When Mn_Ga at the (111) intrinsic stacking fault in GaP (F-43m) (in the q = -1 charge state) is calculated with HSE06 on r2SCAN geometries (VASP) (remark: not checked against measurements; uncertain by about 0.005 eV from the potential step across the fault), the dopant segregation energy at the site closest to the fault plane, taken from the side of the polar fault with the lower dopant energy, negative values meaning segregation is favored is -0.034 eV. We ran RPBE on r2SCAN geometries on Mo on Cu's site at the intrinsic stacking fault on (111) in Cu (Fm-3m) (remark: not checked against measurements) and found that its E_seg at the site nearest the fault plane, negative for binding is 0.056 eV and its segregation energy at the lowest-energy site near the fault (negative = bound) is -0.010 eV. When As on Si's site at the coherent twin boundary on (111) in SiC (F-43m) (a rotation twin, charge +1) is calculated with PBEsol on r2SCAN geometries (remark: not checked against measurements), the dopant segregation energy at the site closest to the fault plane, taken from the side of the polar fault with the lower dopant energy, negative values meaning segregation is favored is 0.112 eV and the minimum segregation energy over sites near the planar fault, for the side of the polar fault on which the defect has the lower energy, negative if bound to the fault is 0.002 eV. When Ga_Al at the (110) APB in RhAl (Pm-3m) (R = 1/2[1-11], after in-plane sliding away from the ideal structure) is calculated with RPBE on r2SCAN geometries (remark: not checked against measurements), the E_seg at the site nearest the fault plane, negative for binding is -0.218 eV. When O substituting for one Ti atom at a depth of 0.2 Å in Si/Ti-terminated Ti5Si3(0001) (O displaced from the lattice site after relaxation) is calculated with RPBE on rescaled rev-vdW-DF2 geometries (remark: the same calculation in rev-vdW-DF2 missed its lab check on pure metals; reference state: metastable, as the impurity lies lower away from the site), the E_seg (vs. equivalent site 5.1 Å deep, negative when this site is preferred) is -1.58 eV. We ran RPBE on rescaled rev-vdW-DF2 geometries on Sn in place of one Co atom 0.1 Å below the Co/Si-terminated CoSi(100) surface (Sn relaxes off the site) (remark: the same calculation in rev-vdW-DF2 missed its lab check on pure metals; metastable, as the impurity lies lower away from the site) and found that its E_seg (vs. equivalent site 4.3 Å deep, negative when this site is preferred) is -4.34 eV. We ran HSE06 on r2SCAN geometries (VASP) on Y_Al at the (111) intrinsic stacking fault in AlSb (F-43m) (in the q = 0 charge state) (remark: not checked against measurements) and found that its E_seg at the site nearest the fault plane, negative for binding is -0.119 eV. We ran HSE06 on r2SCAN geometries (VASP) on Tl_Al at the (111) intrinsic stacking fault in AlP (F-43m) (in the q = 0 charge state) (remark: not checked against measurements) and found that its E_seg at the site nearest the fault plane, negative for binding is -0.006 eV and its segregation energy at the lowest-energy site near the fault (negative = bound) is -0.020 eV. We ran HSE06 on r2SCAN geometries (VASP) on C_In at the (111) intrinsic stacking fault in InSb (F-43m) (in the q = +1 charge state) (remark: not checked against measurements; the reference site may not be converged; uncertain by about 0.005 eV from the potential step across the fault) and found that its dopant segregation energy at the site closest to the fault plane, taken from the side of the polar fault with the lower dopant energy, negative values meaning segregation is favored is -0.006 eV and its minimum segregation energy over sites near the planar fault, for the side of the polar fault on which the defect has the lower energy, negative if bound to the fault is -0.011 eV. We ran PBEsol on r2SCAN geometries on Sc substituting for Mo at the (112) coherent twin boundary in Mo (Im-3m) (remark: not checked against measurements) and found that its E_seg at the site nearest the fault plane, negative for binding is 0.035 eV. When Si replacing N at the I1 fault, (0001) plane, in AlN (P63mc) (in the q = -1 charge state) is calculated with HSE06 on r2SCAN geometries (remark: not checked against measurements), the dopant segregation energy at the site closest to the fault plane, taken from the side of the polar fault with the lower dopant energy, negative values meaning segregation is favored is -0.237 eV. When Ga_Ni at the (110) APB in NiAl (Pm-3m) (R = 1/2[1-11], after in-plane sliding away from the ideal structure) is calculated with PBEsol on r2SCAN geometries (remark: not checked against measurements), the E_seg at the site nearest the fault plane, negative for binding is -0.547 eV. When Zr on Rh's site at the coherent twin boundary on (111) in Rh (Fm-3m) is calculated with PBEsol on r2SCAN geometries (remark: not checked against measurements), the E_seg at the site nearest the fault plane, negative for binding is -0.053 eV and the segregation energy at the lowest-energy site near the fault (negative = bound) is -0.131 eV. We ran RPBE on rescaled rev-vdW-DF2 geometries on the Ta(110) slab with a single Mn-for-Ta substitution at 2.2 Å depth (remark: the same calculation in rev-vdW-DF2 missed its lab check on pure metals; a lower magnetic state may have been missed; reference state: a lower magnetic state may have been missed) and found that its E_seg (vs. equivalent site 4.6 Å deep, negative when this site is preferred) is 0.08 eV. We ran r2SCAN (VASP) on interstitial B at the intrinsic stacking fault on (111) in Al (Fm-3m) (remark: not checked against measurements) and found that its E_seg at the most favorable fault site, negative for attraction to the fault is -0.475 eV. When Tl substituting for Ga at an extrinsic stacking fault (ESF) on (111) in GaAs (F-43m) (in the q = 0 charge state) is calculated with HSE06 on r2SCAN geometries (VASP) (remark: not checked against measurements), the E_seg at the site nearest the fault plane, negative for binding is 0.002 eV and the segregation energy at the lowest-energy site near the fault (negative = bound) is -0.030 eV.